DFT results

Crystal & Symmetry & Case & Method & Remark & ΔE_sub [eV] \\
\hline
Ge3Te4 & R-3m & Pb substituting for Ge (site 1 of 2), 1 in 12 & vdW-DF3-opt1 & doubtful: it includes the strain energy of another functional's geometry & -0.06 \\
Mg₃Ir₂ZnSi₂ & P3m1 & cadmium on the magnesium site (CdMg) (next to 4 Ir, 4 Mg and 3 Si), site fraction 1/12 & PET-OMat-S (machine-learned potential) & - & 0.59 \\
BeP₂ & C2/c & aluminum on the beryllium site (AlBe) (site 1 of 2), site fraction 1/8 & HSE & doubtful: it includes the strain energy of another functional's geometry & 1.09 \\
Sc₄AgZn₂In & R3̄m & gallium on the zinc site (GaZn), site fraction 1/8 & TM & doubtful: it includes the strain energy of another functional's geometry & -0.63 \\
In₂Ga₄AsSb₅ & P3m1 & tin on the antimony site (SnSb) (site 3 of 5), site fraction 1/15 & r²SCAN+D3(BJ)-ATM & doubtful & 0.75 \\
AgAuS₂ & P1̄ & copper on the silver site (CuAg), site fraction 1/9 & r²SCAN+rVV10 & doubtful: it includes the strain energy of another functional's geometry & 0.06 \\
alpha-Sn & Fd3̄m & substitutional carbon impurity (CSn), site fraction 1/32 & r²SCAN+SOC & doubtful: it includes the strain energy of another functional's geometry & 3.06 \\
Al₇P₆As & Imm2 & silicon on the aluminum site (SiAl) (site 1 of 4), site fraction 1/14 & GGA-PBEsol & - & 1.59 \\
geikielite (MgTiO3) & R-3 & Pd substituting for Ti, 1 in 8 & GGA-PBEsol & - & 8.52 \\
Y3SeS2 & P-3m1 & Sc substituting for Y (next to 6 S), 1 in 12 & r²SCAN & - & 0.51 \\
In6GaN7 & R-3 & Hg substituting for In, 1 in 12 & vdW-DF3-opt1 & doubtful: it includes the strain energy of another functional's geometry & 2.77 \\
Ba₃Si₂As₄ & C2/c & lead on the arsenic site (PbAs) (next to 2 Si), site fraction 1/16 & HSE & - & 2.13 \\
ZrTiSe4 & P2/m & Bi substituting for Ti, 1 in 4 & PET-OMAD-S (machine-learned potential) & doubtful: it includes the strain energy of another functional's geometry & 3.00 \\
Ag5Al3 & P-4m2 & Si substituting for Al (next to 8 Ag and 4 Al), 1 in 12 & r²SCAN-L & doubtful: it includes the strain energy of another functional's geometry & 1.00 \\
Fe₁₃Ga₃ & Amm2 & cadmium on the gallium site (CdGa) (next to 12 Fe and 2 Ga), site fraction 1/6 & SOGGA & doubtful: it includes the strain energy of another functional's geometry & 2.00 \\
CaCu₆O₈ & Fm3̄m & nitrogen on the oxygen site (NO), site fraction 1/32 & HSE & - & 3.52 \\
γ′-Co₄N & - & iron on the cobalt site (FeCo) (12-fold site), site fraction 1/32 & GGA-PBEsol & - & -0.34 \\
TiAl₂ & Cmmm & antimony on the aluminum site (SbAl) (site 1 of 3), site fraction 1/24 & PET-OMAD-S (machine-learned potential) & - & 0.67 \\
Zr2Sn2S3Se5 & P3m1 & Te substituting for Se (site 2 of 5), 1 in 20 & BEEF-vdW & - & 0.78 \\
infinite-layer SrCuO₂ & - & magnesium on the strontium site (MgSr), site fraction 1/8 & GGA-PBEsol & - & 1.79 \\
La₂Ir₃Ga & R3̄m & nickel on the iridium site (NiIr), site fraction 1/12 & BEEF-vdW & doubtful: it includes the strain energy of another functional's geometry & 0.56 \\
rutile GeO₂ & - & nickel on the germanium site (NiGe), site fraction 1/16 & r²SCAN+rVV10 & doubtful: it includes the strain energy of another functional's geometry & 3.29 \\
Ag₃PS₄ & Pmn2₁ & chromium on the silver site (CrAg) (site 1 of 2), site fraction 1/12 & r²SCAN & - & -0.06 \\
Ta₂NbSb & P4₂/mmc & titanium on the niobium site (TiNb), site fraction 1/8 & GGA-PBEsol & - & -0.06 \\
Mo₃ReS₄Se₄ & Imm2 & scandium on the molybdenum site (ScMo) (next to 4 S and 2 Se), site fraction 1/6 & DFT-LDA & doubtful: it includes the strain energy of another functional's geometry & -2.12 \\
NiGaSn & F4̄3m & silicon on the gallium site (SiGa), site fraction 1/8 & HSE & - & 0.44 \\
CsZnAs & C2/m & phosphorus on the arsenic site (PAs), site fraction 1/12 & GGA-PBEsol & - & 0.07 \\
Sc₃CoIn & P6₃/mmc & rhodium on the cobalt site (RhCo), site fraction 1/6 & PET-OMat-S (machine-learned potential) & - & -0.65 \\
W₂MoS₄Se₂ & P6̄m2 & chromium on the molybdenum site (CrMo), site fraction 1/4 & r²SCAN+D3(BJ) & - & 0.97 \\
NbTi₂Si₃C₆ & P3m1 & scandium on the titanium site (ScTi) (site 1 of 2), site fraction 1/6 & PET-OMat-S (machine-learned potential) & - & 0.57 \\
In₅GaAsSb₅ & P3m1 & selenium on the arsenic site (SeAs), site fraction 1/4 & r²SCAN & - & -0.15 \\
MoP & P3m1 & lanthanum on the molybdenum site (LaMo), site fraction 1/18 & r²SCAN+rVV10+SOC & doubtful: it includes the strain energy of another functional's geometry & 2.55 \\